Sc3GeSe2 (Immm, No. 71) / r²SCAN / ρ: 4.90 g cm⁻³ / decomposition energy (negative if stable): -19 meV per atom / cohesive energy: 5.11 eV atom⁻¹ / DOS(E_F): 0.31 per eV per atom
ordered Hg0.25Cd0.5Zn0.25O (P1, No. 1) / r²SCAN / V/N: 13.4 Å³ per atom
YAg5Te4 (C2/c, No. 15) / r2SCAN+rVV10 / V/N: 25.7 Å³ per atom
MnPt4 (I4/m) / r²SCAN / heat of formation: -0.35 eV atom⁻¹
InTe (indium monotelluride) (C2/m, No. 12) / r²SCAN / magnetic moment: 0.00 Bohr magnetons per atom
ordered Cs0.5Na0.5LuTe2 (0 0 1) (Cmcm, No. 63) / r2SCAN+rVV10 (remark: about 0.7 eV more on a face of like energy) / electron affinity χ from a semilocal functional: 2.26 eV / semilocal IP: 3.69 eV
stillwellite-type BaBAsO5 / HSE / heat of formation: -2.30 eV atom⁻¹
Sr2GeVO6 (1 0 1) (I4/mmm, No. 139) / r²SCAN / ionization potential: 3.91 eV
KSrSb (F-43m) / r2SCAN+rVV10 / K_0: 24 GPa
La4O5Te (I-4) / r²SCAN / shear elastic modulus: 37 GPa / Young's modulus (Y): 100 GPa
Co2CuTe (0001) (P-3m1, No. 164) / r²SCAN / surface energy γ: 0.08 J/m^2
NiBe3Zn2 (R-3m, No. 166) / r²SCAN / heat of formation: -0.19 eV atom⁻¹
Ce4Bi2O (I4/mmm, No. 139) / r2SCAN+rVV10 / heat of formation: -1.50 eV atom⁻¹
Hf5As4 (2 1 0) (I4/m, No. 87) / r²SCAN / vacuum work function: 3.85 eV
Al3MoO6 (P21/m) / r2SCAN+U / V/N: 10.4 Å³ per atom
Y3Ni2CuSi5Se (Pmmn, No. 59) / r²SCAN / heat of formation: -0.93 eV atom⁻¹
CsAuUSe3 (Cmcm, No. 63) / r2SCAN+rVV10 / V/N: 29.6 Å³ per atom
LuZnAsO (R-3m, No. 166), interstitial hydrogen / a hydrogen-like model (on r2SCAN's band mass) (remark: a hydrogen-like estimate) / acceptor level above the VBM: 0.02 eV / trap depth of the deepest defect level, relative to the nearest band edge: 0.02 eV
AgPbRu2O7 (Imma) / GGA-PBEsol / ρ: 8.04 g cm⁻³ / DOS(E_F): 0.64 per eV per atom
Tm6C3Te2 (C2/m) / r2SCAN+rVV10 (remark: 4f moments left out; the magnetic order is undecided) / magnetic moment: 0.10 Bohr magnetons per atom
Zr5Ga2C3 (R-3m) / r²SCAN / magnetic moment: 0.00 Bohr magnetons per atom
CsNaCuTaTe2Se2 (Ama2, No. 40) / r2SCAN+rVV10 / ρ: 4.84 g cm⁻³ / decomposition energy (negative if stable): 47 meV per atom / cohesive energy: 3.94 eV atom⁻¹
Ca4Ag4Bi4Ge4(OH)3Se14Cl (P-1) / r2SCAN+rVV10 / K_0: 43 GPa
Ta2SbSe2 (P21/m), (10-1) surface / r²SCAN / adsorption energy of intact H2 (r²SCAN): -0.15 eV